Simulation summary

1. low quartz (silicon(IV) oxide), nearest-neighbor C<sub>Si</sub>–Ga<sub>Si</sub> pair, ground-state structure at each charge state q: DD-r2SCAN (remark: the supercell may bias an open shell's anisotropy; not checked against measurements) biaxial strain coefficient of the formation energy, (001) plane, tensile strain positive, charge state q = 0 7 meV/%, strain sensitivity of the defect formation energy under [100] uniaxial tensile stress, signed minimum over orientations (q = 0) -37 meV/%, strain sensitivity of the defect formation energy under [100] uniaxial tensile stress, signed maximum over orientations (q = 0) 79 meV/%
2. α-aluminum(III) oxide [R-3c], nearest-neighbor Mg<sub>Al</sub>–Y<sub>Al</sub> pair, ground-state structure at each charge state q: HSEsol (remark: the supercell may bias an open shell's anisotropy; not checked against measurements) biaxial strain coefficient of the formation energy, (001) plane, tensile strain positive, charge state q = 0 -503 meV/%, strain sensitivity of the defect formation energy under [100] uniaxial tensile stress, signed minimum over orientations (q = 0) -216 meV/%, strain sensitivity of the defect formation energy under [100] uniaxial tensile stress, signed maximum over orientations (q = 0) -148 meV/%